HSE06 gives hexagonal YCo(CN)₆ [No. 194] a computed band gap of 6.09 eV.

HSE06 gives triclinic Ag₃TeS [No. 2] a computed band gap of 0.00 eV.